- cubic In$_{2}$O$_{3}$, Mn at the In position (Mn$_{\mathrm{In}}$), charge 0, spin 2, on the In site with 6 O at a mean 2.19 Å, about C2 symmetry, nucleus: Mn with 6 O at 1.93 to 2.30 Å, part of the defect and with the most spin: r2SCAN on HSE06 geometries (remark: not checked against measurements) quadrupole coupling eQVzz/h of ⁵⁵Mn 16.8 MHz